DFT results

Compound  System  Theory  Length of the new C-Al bond in the product [Å]
α-AlF3(01-12) plus one AlF3 unit  ligand transfer F* + Ga(CH3)3 → CH3* + GaF(CH3)2, which hands CH3 to the added Al atom (originally bonded to 5 F), 1.92 nm² supercell  r2SCAN+rVV10  1.91